Simulation summary

compound & space group & functional & remark & result \\
\hline
Be$_4$CsP$_3$ & #123 & PBEsol & - & hole effective mass (harmonic mean over directions) 0.290 mₑ; Hill-averaged shear modulus G$_H$ 44.24 GPa; modulus of elasticity (Hill average) 105.3 GPa; stiffness matrix element C11 153.8 GPa; stiffness matrix element C12 8.84 GPa \\
Cs$_2$H$_6$Pd & #225 & PBEsol & doubtful & hole effective mass (harmonic mean over directions) 1.780 mₑ \\
CdMgTe$_4$Zn$_2$ & #82 & r2SCAN+D3(BJ) & - & hole effective mass (harmonic mean over directions) 0.280 mₑ \\
InAl3AsSb3 & R3m & SCAN & - & hole effective mass (harmonic mean over directions) 0.166 mₑ \\
GaSe$_3$Y & #156 & rev-vdW-DF2 & doubtful: the gap is so narrow that the bands may be inverted & hole effective mass (harmonic mean over directions) 0.443 mₑ \\
Bi$_2$In$_2$O$_5$S & #1 & r2SCAN+D3(BJ) & - & hole effective mass (harmonic mean over directions) 1.129 mₑ \\
BGaPSb & #24 & r2SCAN+SOC & doubtful: the gap is so narrow that the bands may be inverted & hole effective mass (harmonic mean over directions) 0.188 mₑ \\
Ag$_2$I$_4$Se & #87 & r²SCAN & doubtful & hole effective mass (harmonic mean over directions) 1.604 mₑ \\
CdS$_4$TeZn$_4$ & #160 & r²SCAN & - & hole effective mass (harmonic mean over directions) 0.320 mₑ \\
Br$_6$PbSnTl$_2$ & #146 & MS0 & - & hole effective mass (harmonic mean over directions) 0.369 mₑ \\
AgAu$_2$KSe$_2$ & #12 & PBEsol & - & hole effective mass (harmonic mean over directions) 0.405 mₑ; Hill-averaged shear modulus G$_H$ 8.09 GPa; modulus of elasticity (Hill average) 20.89 GPa; polycrystalline Poisson's ratio ν (Hill average) 0.292; polycrystalline P-wave velocity 1.971 km s⁻¹ \\
B$_2$Ga$_2$InP$_5$ & #160 & r²SCAN & - & hole effective mass (harmonic mean over directions) 0.329 mₑ \\